Calculated properties

F on O's site in amorphous Ga-Zn oxide (Ga:Zn = 1:2), at an O site originally bonded to Ga at 1.86 Å, Ga at 1.87 Å, Zn at 2.00 Å by HSE (remark: a learned potential made the glass; not checked against measurements; one site in one model) -> reaction energy of filling the O vacancy (negative if favourable) (from ½F2, charge 0 when empty and +1 when filled, Fermi level at the conduction band minimum) -3.91 eV, reaction energy of filling the O vacancy (negative if favourable) (from ½F2, charge +2 when empty and +1 when filled, Fermi level at the conduction band minimum) -4.62 eV